| formula | system | method | remark | result |
|---|---|---|---|---|
| bare Cu(110) slab | reaction MoCl5 → MoCl4* + Cl* at a full inhibitor layer of aniline (bound by aniline → C6H6N* + ½ H2; 3.7 per nm²), less one molecule per cell,, 1.08 nm² supercell, gas pressure 10 Pa | transition-state theory on rev-vdW-DF2//r²SCAN+rVV10 | not checked against measurements; other bonds change too; the inhibitors move aside, over an unknown barrier; the product can fall back, so it assumes a further step that takes 1 s; with estimated vibrations | log10 of the site-normalised net rate (s⁻¹) at 250 °C, parallel reactions not considered -1.0; log10 of the site-normalised net rate (s⁻¹) at 400 °C, parallel reactions not considered -0.6; log10 of the site-normalised net rate (s⁻¹) at 550 °C, parallel reactions not considered -0.4 |
| La2O3(0001) (hexagonal, hydroxylated, 10.0 OH/nm²) | reaction O-H* + HfCl4 → O-HfCl3* + HCl, 1.20 nm² supercell, gas pressure 10 Pa | transition-state theory on HSE06-D3(BJ)//r²SCAN+rVV10 | r2SCAN+rVV10 missed its lab check on sticking probabilities; a higher saddle may lie on the way; includes a rearrangement of the surface; other bonds change too; the saddle may be that of another motion; the slab has a lower form; the surface has many forms, and lower ones may exist | log10 of the site-normalised net rate (s⁻¹) at 150 °C, parallel reactions not considered -3.7; log10 of the site-normalised net rate (s⁻¹) at 250 °C, parallel reactions not considered 0.0; log10 of the site-normalised net rate (s⁻¹) at 350 °C, parallel reactions not considered 2.5; log10 of the site-normalised net rate (s⁻¹) at 450 °C, parallel reactions not considered 3.8 |
| a-WO3 surface (4.1 OH nm⁻²) representing the native oxide of tungsten | reaction O-H* + MoO2Cl2 → O-MoO2Cl* + HCl at a full inhibitor layer of trimethoxy(propyl)silane (bound by Si(nPr)(OMe)3 + H* → SiC5H13O2* + CH4O; 2.0 per nm²), 1.46 nm² supercell, gas pressure 10 Pa | transition-state theory on optB88-vdW//r²SCAN+rVV10 | not checked against measurements; from a constrained structure, not a true saddle; one patch of a glass that a learned potential made; with estimated vibrations | Arrhenius Ea of the reaction from the adsorbed state at 400 °C 1.20 eV; log10 of the rate constant from the adsorbed state in s⁻¹ at 400 °C 4.2; base-10 logarithm of the reactive sticking coefficient, 400 °C -8.3 |
| bare Mo(110) slab | reaction Ta(NtBu)(NMe2)3 → Ta(NtBu)(NMe2)2* + NMe2* (Ta(NtBu)(NMe2)3 = (tert-butylimido)tris(dimethylamido)tantalum) at a full inhibitor layer of aniline (bound by aniline → C6H6N* + ½ H2; 2.6 per nm²), 1.54 nm² supercell, gas pressure 10 Pa | transition-state theory on optB88-vdW//r²SCAN+rVV10 | not checked against measurements; from a constrained structure, not a true saddle; the final products' energy is unknown; with estimated vibrations | log10 of the site-normalised net rate (s⁻¹) at 150 °C, parallel reactions not considered -36.0; log10 of the site-normalised net rate (s⁻¹) at 250 °C, parallel reactions not considered -30.3; log10 of the site-normalised net rate (s⁻¹) at 350 °C, parallel reactions not considered -26.4 |
| bare TiN(100) | reaction [C6H6N]* + ZrCl4 → Cl* + [C6H6N]ZrCl3 at a full inhibitor layer of aniline (bound by aniline → C6H6N* + ½ H2; 4.5 per nm²), less one molecule per cell,, 1.78 nm² cell | optB88-vdW//r²SCAN+rVV10 | not checked against measurements; in the adsorbed product the ligand only bridges to the surface; its electronic state is in doubt | reaction energy from the separated reactants to the adsorbed products -1.18 eV |
| amorphous HfO2 with 6.7 OH/nm² | reaction C6H6O3P* + H* → C6H6 + HO3P* at a full inhibitor layer of phenylphosphonic acid (bound by PhPO3H2 + OH* → PC6H5O3* + H* + H2O; 3.3 per nm²), 1.19 nm² periodic slab model | r²SCAN+rVV10 | one patch of a glass that a learned potential made | Bader partial charge on the reacting O atom in the transition-state structure -1.34 e; Bader partial charge on the reacting P atom in the transition-state structure 3.48 e; Bader partial charge on the reacting C atom in the transition-state structure -0.23 e; Bader partial charge on the reacting H atom in the transition-state structure 0.17 e |
| bare Pt(111) slab | MoO2Cl2 adsorbed on a full inhibitor layer of acetic acid (bound by AcOH → C2H3O2* + ½ H2; 7.2 per nm²), 1.67 nm² supercell, gas pressure 10 Pa | transition-state theory on r²SCAN+rVV10 | not checked against measurements; with estimated vibrations | log10 of the equilibrium site occupancy (fraction of sites) by the intact molecule at 400 °C, neglecting reactions -8.8 |
| amorphous SiO2 with 4.1 OH per nm² | reaction [C8H17O3P]H* + Ru(EtCp)2 → [C8H17O3P]Ru(EtCp)* + EtCpH (Ru(EtCp)2 = bis(ethylcyclopentadienyl)ruthenium) at a full inhibitor layer of octylphosphonic acid (bound by OctPO3H2 + OH* → PC8H18O3* + H2O; 4.1 per nm²), less one molecule per cell,, 1.45 nm² cell, gas at 10 Pa | transition-state theory on HSE06-D3(BJ)//r²SCAN+rVV10 | not checked against measurements; a higher saddle may lie on the way; from a constrained structure, not a true saddle; one patch of a glass that a learned potential made; the reference layer relaxed to a lower form; the slab has a lower form; with estimated vibrations | Arrhenius Ea of the reaction from the adsorbed state at 250 °C 3.25 eV; log10 of the rate constant from the adsorbed state in s⁻¹ at 250 °C -20.2; log kb (base 10, backward reaction, s⁻¹) at 250 °C 8.2 |
| bare Ru(0001) | reaction Ru(acac)3 → C15H20O6Ru* + H* (by C-H scission; Ru(acac)3 = tris(acetylacetonato)ruthenium) at a full inhibitor layer of butanethiol (bound by BuSH → C4H9S* + ½ H2; 5.7 per nm²), 1.57 nm² cell, gas at 10 Pa | transition-state theory on r²SCAN+rVV10 | not checked against measurements; a surface atom is drawn up, over an unknown barrier; from a constrained structure, not a true saddle; the final products' energy is unknown; with estimated vibrations | log10 of the site-normalised net rate (s⁻¹) at 150 °C, parallel reactions not considered -47.0; log10 of the site-normalised net rate (s⁻¹) at 250 °C, parallel reactions not considered -39.3; log10 of the site-normalised net rate (s⁻¹) at 350 °C, parallel reactions not considered -34.0 |
| amorphous MoO3 with 4.1 OH per nm² (a model of molybdenum's native oxide) | reaction O-H* + Ru(EtCp)2 → O-Ru(EtCp)* + EtCpH (Ru(EtCp)2 = bis(ethylcyclopentadienyl)ruthenium) at a full inhibitor layer of (dimethylamino)trimethylsilane (bound by SiMe3(NMe2) + H* → SiC3H9* + C2H7N; 2.7 per nm²), less one molecule per cell,, 1.46 nm² cell, gas at 10 Pa | transition-state theory on optB88-vdW//r²SCAN+rVV10 | not checked against measurements; a lower path may exist; from a constrained structure, not a true saddle; one patch of a glass that a learned potential made; with estimated vibrations | Arrhenius Ea of the reaction from the adsorbed state at 250 °C 2.31 eV; log10 of the rate constant from the adsorbed state in s⁻¹ at 250 °C -9.0; log kb (base 10, backward reaction, s⁻¹) at 250 °C 0.4; base-10 logarithm of the reactive sticking coefficient, 250 °C -13.8 |
| amorphous Al2O3 with 7.2 OH per nm² | reaction [C8H17O3P]H* + MoCl5 → [C8H17O3P]MoCl4* + HCl at a full inhibitor layer of octylphosphonic acid (bound by OctPO3H2 → OctPO3H2*; 4.5 per nm²), less one molecule per cell,, 1.11 nm² cell | HSE06-D3(BJ)//r²SCAN+rVV10 | not checked against measurements; from a constrained structure, not a true saddle; one patch of a glass that a learned potential made; the products lie above the transition state; the reference layer relaxed to a lower form; the slab has a lower form | energy of the transition state with respect to the separated reactants -0.62 eV |
| bare c-TaN(100) (distorted) | reaction Hf(NEtMe)4 → Hf(NEtMe)3* + NEtMe* (Hf(NEtMe)4 = tetrakis(ethylmethylamido)hafnium), 1.54 nm² supercell, gas pressure 10 Pa | transition-state theory on rev-vdW-DF2//r²SCAN+rVV10 | this method missed its lab check on sticking probabilities; a structure isn't fully relaxed; an approximate top, which may be no true saddle; its electronic state is in doubt; the ideal slab's distortion is peculiar to this cell | log10 of the site-normalised net rate (s⁻¹) at 150 °C, parallel reactions not considered 3.9; log10 of the site-normalised net rate (s⁻¹) at 250 °C, parallel reactions not considered 3.6; log10 of the site-normalised net rate (s⁻¹) at 350 °C, parallel reactions not considered 3.3; log10 of the site-normalised net rate (s⁻¹) at 450 °C, parallel reactions not considered 3.0 |